Calculated properties

harmonic transition-state theory on RPBE//rev-vdW-DF2 predicts that the reaction Al(N(CH3)2)(EtCp)* → Al(N(CH3)2)* + (EtCp)* on Al/Ru-terminated RuAl(110) (remark: the barrier may be far too high, as the top wasn't joined to the reactant; no saddle, as the path falls straight to the products) has a log10 of the reverse reaction rate per site in s⁻¹ at unit coverages and 300 °C of 3.9.

HSE06 ΔSCF on r2SCAN geometries gives Al on Ga's site next to Zn on Ga's site in wurtzite GaN (P63mc) (charge -1, atom: Al with 4 N at 1.85 to 1.91 Å, part of the defect) (remark: such values missed their lab check, which had only other elements) an Al 2p core-level binding energy shift relative to substitutional Al on the Ga site in charge state 0 of -0.54 eV.

RPBE gives Re diffusion along the Σ5 (210)[001] symmetric tilt grain boundary in fcc Rh (remark: the same calculation in r2SCAN missed its lab check) a Re_Rh–V_Rh pair migration barrier along [001] of 1.50 eV, a Re_Rh–V_Rh pair migration barrier along [12̄0] of 1.51 eV, an Em(Re_i) along [001], interstitial or interstitialcy of 0.96 eV and an Em(Re_i) along [12̄0], interstitial or interstitialcy of 1.29 eV.

PBEsol gives the band of the C-C stretch of CH bonded to two C and Ru (the lower in wavenumber of 2 such; one mode per cell) at the reacting site after the step RuCp2 → Ru(C5H5)* + C5H5* on bare Al(111) surface (A_cell = 1.1 nm²) (remark: such values missed their lab check in r2SCAN+rVV10; the product may have lower forms) a harmonic vibrational frequency of 1107 cm^-1.

HSE06 gives an O vacancy with 2 N in place of 2 O beside it near the interface of amorphous Al2O3 on β-Ga2O3(-201) (1.1 Å into the a-Al₂O₃ from interface 1) (remark: one site in one model; this method missed its lab check) an isotropic part of the 27Al hyperfine tensor at the atom with the largest spin, charge state -1 of 624.6 MHz.

r2SCAN predicts that an O atom (bonded to 1 In and 2 Zn; to 1 In and 3 Zn without the defect; 3.08 Å from the defect) at an O vacancy (charge 0; the missing O was bonded to 2 In and 2 Zn; nearest metals In at 1.3 Å, Zn at 2.1 Å, In at 2.4 Å, Zn at 3.1 Å and Zn at 3.1 Å) in amorphous InGaZnO_x (In/Ga/Zn molar ratio 2/1/3) (remark: not checked against measurements; a learned potential made the glass; with the core hole its sign may differ) has an initial-state ΔBE(O 1s) vs. the O mean in the defect-free film of -0.27 eV and a ΔEB(O 1s, initial state) with respect to the same site in the defect-free cell of -0.12 eV.

PBEsol ΔSCF on r2SCAN+rVV10 geometries predicts that a C atom (in a molecule with no bond to the surface; bonded to 3 H and C) of intact adsorbed EtOH on a-Si₃N₄ surface at coverages of 4.3 nm⁻² for NH₂ and 4.3 nm⁻² for NH (surface coverage 0.86 nm⁻²) (remark: its lab check passed, but had no case like this; one small patch, and a learned potential made the glass; the surface is metastable, as it has a lower form) has a C 1s binding energy (referenced to the vacuum level of the adsorbate-free surface, calibrated to one measured line) of 289.25 eV.

rev-vdW-DF2 gives an ordered monolayer of the amine C12H27N (R-NH2 → RNH2*, R = dodecyl) on pristine Nb(110) (4.34 × 10¹⁴ molecules/cm², 1 per cell) (remark: this kind of calculation missed its lab check) a SAM thickness (uncoated surface's top atom to molecules' top atom, H atoms excluded) of 15.0 Å.

a collision-limit estimate on PBE0-D3(BJ) gives the gas-phase reaction YCl3(NCMe) → YCl3 + MeCN (NCMe: acetonitrile) (remark: not checked against measurements) a log10 k∞ (s⁻¹), upper bound, 200 °C of 2.8.

r2SCAN predicts that an O atom (bonded to 4 Zn; 3.72 Å from the defect) at interstitial H (charge -1; as a hydroxyl; nearest metals Zn at 2.5 Å, Zn at 2.5 Å, Zn at 2.8 Å, Zn at 2.9 Å and Ga at 3.0 Å) in amorphous Ga-Zn mixed oxide with a molar Ga-to-Zn ratio of 1:5 (remark: not checked against measurements; a learned potential made the glass; metals trap two of the electrons, and in HSE06 such forms are almost never as stable as charge +1; includes a lasting rearrangement of the glass; without the cell's charged background, about 0.2 eV higher per unit of positive charge; with the core hole its sign may differ) has an initial-state ΔBE(O 1s) vs. the O mean in the defect-free film of 0.09 eV and a ΔEB(O 1s, initial state) with respect to the same site in the defect-free cell of 0.11 eV.

a mean-field microkinetic model on optB88-vdW//rev-vdW-DF2 (worse than guessing on published processes) predicts that thermal ALD of MoSi2 on Mo/Si-terminated tetragonal MoSi2(110) from MoH2Cp2, then SiH4, then H2 (doses: 10 Pa for 2 s then 100 Pa for 10 s then 100 Pa for 10 s, with 5 s purges) (remark: this model missed its lab check; the precursor already loosens a ligand as it lands; the model has no sink for the precursor's carbon, so any that stays limits growth; no growth of MoSi2, with solid SiC favoured; that may be false, as this functional puts deposition too far uphill) has a net number of Mo atoms deposited per unit area per cycle at 100 °C of 0.00 atoms/nm², a net number of Si atoms deposited per unit area per cycle at 100 °C of 0.00 atoms/nm², a net number of Mo atoms deposited per unit area per cycle at 200 °C of 0.00 atoms/nm², a net number of Si atoms deposited per unit area per cycle at 200 °C of 0.00 atoms/nm², a net number of Mo atoms deposited per unit area per cycle at 300 °C of 0.00 atoms/nm² and a net number of Si atoms deposited per unit area per cycle at 300 °C of 0.00 atoms/nm².

r2SCAN+rVV10 gives the reaction Sr-O + HF → Sr-F + H-O of one molecule with one Sr-O bond in a-SrTiO₃ (site picked for a low product: 2.54 Å bond, attacked Sr coordinated by 7 O, leaving O coordinated by 1 Ti and 3 Sr at 100°, 104°, 146° to the bond) (remark: a learned potential made the glass; other bonds change too; the molecule falls apart with no barrier; the attacked bond doesn't fully break) a ZPVE contribution to the reaction energy ΔEr (w.r.t. the gas-phase reactant and guest-free glass) of 0.10 eV.

r2SCAN gives polar orthorhombic (Pca21) ZrO2 with La on 3.12% of the cation sites and V on 3.12% of the cation sites (stress-free, one quasi-random Zr30LaVO64 cell) (remark: not checked against measurements) a unit-cell edge length a of 5.327 Å, a lattice constant b of 5.086 Å and a unit-cell parameter c of 5.115 Å.

binary-encounter-Bethe (BEB) theory on G0W0 levels//ωB97X-D3(BJ) predicts that gaseous TaCl (name: tantalum monochloride) (remark: not checked against measurements; a ground state's spin is unsure) has a Maxwellian EII rate coefficient at kT_e = 2 eV of 1.4e-15 m³/s, a Maxwellian EII rate coefficient at kT_e = 3 eV of 7e-15 m³/s, a Maxwellian EII rate coefficient at kT_e = 5 eV of 3e-14 m³/s and a Maxwellian EII rate coefficient at kT_e = 10 eV of 1.1e-13 m³/s.

G0W0@ωB97X-D3(BJ)//ωB97X-D3(BJ) gives gaseous PtBr2(CO)2 (name: dibromodicarbonylplatinum) (remark: not checked against measurements) an electron binding energy of occupied level 7, numbered downward from the highest with degenerate levels taken together of 12.3 eV, an electron binding energy of occupied level 8, numbered downward from the highest with degenerate levels taken together of 12.5 eV, an electron binding energy of occupied level 9, numbered downward from the highest with degenerate levels taken together of 13.5 eV, an electron binding energy of occupied level 10, numbered downward from the highest with degenerate levels taken together of 17.8 eV, an electron binding energy of occupied level 11, numbered downward from the highest with degenerate levels taken together of 18.3 eV and an electron binding energy of occupied level 12, numbered downward from the highest with degenerate levels taken together of 20.7 eV.

r2SCAN gives a Zn atom (bonded to 4 O; 3.73 Å from the defect) at an O vacancy (charge +2; the missing O was bonded to 3 Ga and 1 Zn; nearest metals Ga at 1.9 Å, Ga at 2.3 Å, Zn at 2.5 Å, Ga at 2.8 Å and Ga at 3.0 Å) in amorphous Ga-Zn mixed oxide with a molar Ga-to-Zn ratio of 5:1 (remark: such values missed their lab check; a learned potential made the glass; includes a lasting rearrangement of the glass; the sign means little, as η is near 1) a nuclear quadrupole coupling constant C_Q of ⁶⁷Zn of 11.0 MHz and a quadrupolar asymmetry parameter ηQ of 0.95.

r2SCAN gives Cr_La in hexagonal lanthanum oxide (P3̄m1) (total magnetic moment 3 μB for q = 0 and 4 μB for q = -1) a generalized coordinate change ΔQ, charge states 0/-1 of 9.09 amu^½ Å and a largest shift in atomic position between the relaxed 0 and -1 charge states of 0.90 Å.

TASK gives interstitial O near the interface of amorphous HfO2 on monolayer WS2 (0.1 Å into the monolayer WS2 from interface 1, bonded to 1 S at charge 0, bonded to 1 H + 1 Hf at charge -2) (remark: one site in one model; shallow levels aren't counted; the defect moves or rebonds away from this site) a stable charge state with the Fermi level at the VBM of monolayer WS₂ of 0.00 e and an energetically most favourable defect charge with the Fermi level at the CB edge of a single WS₂ layer of -2 e.

PBEsol predicts that GaN in the flat-layer P6_3/mmc-type hexagonal structure (planarity imposed), 33.3% of cation sites occupied by Lu (epitaxially strained to the (0001) plane of the wurtzite phase at -3% biaxial strain, single Ga₃₂Lu₁₆N₄₈ SQS) (remark: not checked against measurements) has a relative energy (wurtzite film = 0) of 440.7 meV per formula unit.

RPBE//rev-vdW-DF2 predicts that the reaction Ru(PhEt)(chd)* → Ru(chd)* + PhEt* on Ru(10-15) precovered with 1.2 PhEt per nm² (1.69 nm² cell, PhEt: ethylbenzene, chd: 1,3-cyclohexadiene) (remark: the saddle has no imaginary mode on a rigid slab; the clean surface's value is doubtful) has an ETS(covered) − ETS(clean), both relative to the gas phase of 0.91 eV.

r2SCAN+rVV10 predicts that the band of the O-H stretch of weakly hydrogen-bonded OH bonded to Hf (one mode per cell) at the reacting site after the step O-Hf(C5H5)(NMe2)(OH)* + H2O → O-Hf(C5H5)(OH)2* + HNMe2 (earlier: HfCp(NMe2)3 binds at O-H and loses NMe2 as HNMe2, then H2O replaces the grafted group's NMe2 with OH, releasing HNMe2) on α-cristobalite SiO2(101) with 4.9 single silanols per nm² (1.6 nm² cell) (remark: not checked against measurements; the product may have lower forms) has an IIR per cell (E ⊥ surface) of 25 km/mol.

r2SCAN ΔSCF on r2SCAN+rVV10 geometries gives a C atom (in C2H6Al; bonded to 3 H and Al; one of 2 alike) of the adsorbed product of the step N-H* + AlMe3 → N-AlMe2* + CH4 on TiN(111) with a full NH adlayer extending the nitrogen sublattice (surface coverage 1.08 nm⁻²) (remark: its lab check passed, but had no case like this; an idealized termination; the product may have lower forms; the hole is probably overscreened in this small cell) a C 1s binding energy (referenced to the Fermi level, calibrated to one measured line) of 283.97 eV.

r2SCAN+rVV10 gives an antiparallel MgI₂ bilayer undergoing an interlayer translation from the AbC AcB to the AbC BaC registry (stacking notation starts at the bottom, capitals mark anions) (remark: not checked against measurements) a line energy of a shear domain wall in the Frenkel-Kontorova model of 0.428 eV/nm, a tensile domain wall energy γDW from the Frenkel-Kontorova model of 0.707 eV/nm and a domain wall (DW) width (tensile type, Frenkel-Kontorova estimate) of 5.86 nm.

HISS gives an As dangling bond backed by one each of Al, Ga and In, with an Cl atom added, near the interface of Al₂O₃ on As-terminated In₀.₅Ga₀.₅As(001) (at a depth of 1.1 Å in In₀.₅Ga₀.₅As, measured from interface 1 between its upper As-terminated (001) face and Al₂O₃) (remark: one site in one model; the site was built around H, so may be tight; a lower structure may be missing; the passivant doesn't stay bonded at the defect; the defect moves or rebonds away from this site; not checked against measurements) a passivation energy referenced to molecular Cl₂ (negative = exothermic, EF at mid-gap of In₀.₅Ga₀.₅As) of -2.13 eV and a passivation reaction energy (negative if exothermic) from HCl, releasing 1/2 H₂, Fermi level at mid-gap of In₀.₅Ga₀.₅As of -1.11 eV.